Computed values

r2SCAN+rVV10 predicts that AgRhF6 in P42/mcm has an average volume per atom of 12.9 A^3/atom. r2SCAN predicts that monoclinic NaSi₂BO₆ in No. 5 has an average volume per atom of 8.7 A^3/atom.